Calculated properties

r²SCAN-D4//ωB97X-D3(BJ) predicts that the gas-phase dissociative electron attachment e⁻ + AlCl2(StBu) → AlCl(StBu)⁻ + Cl (remark: not checked against measurements) has a thermodynamic threshold (T = 0 K) of 3.07 eV.
r²SCAN-D4//ωB97X-D3(BJ) gives the gas-phase electron-impact dissociative ionization e + GeHBr → GeBr⁺ + H + 2e (remark: not checked against measurements) a thermodynamic threshold (T = 0 K) of 10.09 eV.
PBE0-D3(BJ)//ωB97X-D3(BJ) predicts that the gas-phase ion-pair formation e⁻ + Ta(SH) → Ta⁺ + SH⁻ + e⁻ (remark: not checked against measurements; a ground state's spin is unsure; an atom's spin-orbit lowering may be too small) has a thermodynamic threshold (T = 0 K) of 8.62 eV.
CCSD(T)//ωB97X-D3(BJ) gives the Cu⁺ + Cl⁻ ion-pair channel in gas-phase electron–CuCl collisions (remark: not checked against measurements) a thermodynamic threshold (T = 0 K) of 7.96 eV.
PBE0-D3(BJ)//ωB97X-D3(BJ) predicts that the gas-phase dissociative ionization e⁻ + RhCp(SMe2) → RhCp⁺ + Me2S + 2 e⁻ (remark: not checked against measurements; a ground state's spin is unsure) has a thermodynamic threshold (T = 0 K) of 7.91 eV.
B2GP-PLYP-D3(BJ)//ωB97X-D3(BJ) gives dissociative ionization of gaseous Al(PH3) by electron impact yielding Al⁺ + PH3 + 2 e⁻ (remark: not checked against measurements) a thermodynamic threshold (T = 0 K) of 6.19 eV.
B2GP-PLYP-D3(BJ)//ωB97X-D3(BJ) predicts that the gas-phase dissociative ionization e⁻ + Mo(iPr)F5 → Mo(iPr)F4⁺ (as loosely held pieces) + F + 2 e⁻ (remark: not checked against measurements; a ground state's spin is unsure; DFT may falsely share the charge between the ion's pieces) has a thermodynamic threshold (T = 0 K) of 12.07 eV.
r²SCAN-D4//ωB97X-D3(BJ) predicts that the gas-phase ionizing electron–Hf(SiCl3)Cl3 collision yielding Cl + Hf(SiCl3)Cl2⁺ + 2e with the ion in a rearranged structure (remark: not checked against measurements) has a thermodynamic threshold (T = 0 K) of 11.54 eV.